Computed values

[r2SCAN+U shifted to the HSE06 gap] trigonal V₂FeAg₂KO₈ (P3̄): direct optical absorption onset E_onset at 1 μm⁻¹ = 3.29 eV, calculated absorption onset relative to the band gap = 0.13 eV, direct optical absorption onset E_onset at 10 μm⁻¹ = 3.41 eV, direct absorption coefficient at 589 nm = 0.00 per μm, photovoltaic efficiency limit of a 0.5 μm film from direct optical transitions = 2.3 %
[r2SCAN+rVV10 shifted to the HSE06 gap] monoclinic Er₂LaK₃Se₆ (C2/m) (remark: 4f levels left out): direct optical absorption onset E_onset at 1 μm⁻¹ = 3.44 eV, calculated absorption onset relative to the band gap = 0.60 eV, direct optical absorption onset E_onset at 10 μm⁻¹ = 3.62 eV, direct absorption coefficient at 589 nm = 0.00 per μm, photovoltaic efficiency limit of a 0.5 μm film from direct optical transitions = 1.3 %
[r2SCAN shifted to the HSE06 gap] orthorhombic Mg₃Cs₄H₁₀ (Cmce): direct optical absorption onset E_onset at 1 μm⁻¹ = 4.56 eV, calculated absorption onset relative to the band gap = 0.29 eV, direct optical absorption onset E_onset at 10 μm⁻¹ = 5.04 eV, direct absorption coefficient at 589 nm = 0.00 per μm, photovoltaic efficiency limit of a 0.5 μm film from direct optical transitions = 0.0 %
[r2SCAN shifted to the HSE06 gap] monoclinic HoNd₂K₃O₆ (C2/m) (remark: 4f levels left out): direct optical absorption onset E_onset at 1 μm⁻¹ = 5.35 eV, calculated absorption onset relative to the band gap = 0.11 eV, direct optical absorption onset E_onset at 10 μm⁻¹ = 5.58 eV, direct absorption coefficient at 589 nm = 0.00 per μm, photovoltaic efficiency limit of a 0.5 μm film from direct optical transitions = 0.0 %
[r2SCAN+rVV10 shifted to the HSE06 gap] CdBr2·2H2O (C2/m): direct optical absorption onset E_onset at 1 μm⁻¹ = 4.87 eV, calculated absorption onset relative to the band gap = 0.54 eV, direct optical absorption onset E_onset at 10 μm⁻¹ = 5.47 eV, direct absorption coefficient at 589 nm = 0.00 per μm, photovoltaic efficiency limit of a 0.5 μm film from direct optical transitions = 0.0 %
[r2SCAN shifted to the HSE06 gap] tetragonal Sr₄Li₂Si₄ON₈ (P4/mnc): direct optical absorption onset E_onset at 1 μm⁻¹ = 4.59 eV, calculated absorption onset relative to the band gap = 0.92 eV, direct optical absorption onset E_onset at 10 μm⁻¹ = 5.41 eV, direct absorption coefficient at 589 nm = 0.00 per μm, photovoltaic efficiency limit of a 0.5 μm film from direct optical transitions = 0.0 %
[r2SCAN shifted to the HSE06 gap] orthorhombic CaLaO₄B (Pnma): direct optical absorption onset E_onset at 1 μm⁻¹ = 6.05 eV, calculated absorption onset relative to the band gap = 0.56 eV, direct optical absorption onset E_onset at 10 μm⁻¹ = 6.84 eV, direct absorption coefficient at 589 nm = 0.00 per μm, photovoltaic efficiency limit of a 0.5 μm film from direct optical transitions = 0.0 %
[r2SCAN+U shifted to the HSE06 gap] NaMgCrF6 (P-31c): direct optical absorption onset E_onset at 1 μm⁻¹ = 6.12 eV, calculated absorption onset relative to the band gap = 0.07 eV, direct optical absorption onset E_onset at 10 μm⁻¹ = 8.46 eV, direct absorption coefficient at 589 nm = 0.00 per μm, photovoltaic efficiency limit of a 0.5 μm film from direct optical transitions = 0.0 %